Simulation summary

| Compound | System | Functional | Remark | Energy change on reactive adsorption of the gas-phase molecule (negative if exothermic) [eV] |
|---|---|---|---|---|
| H2S on clean Si(100)-p(2×2) with buckled dimers | coverage 0.85 per nm², reacted: split into SH (on Si) and H (on Si), 1 S-H bond opened | rev-vdW-DF2//r²SCAN+rVV10 | the same calculation in r2SCAN+rVV10 missed its lab check; other products may be lower | -2.15 |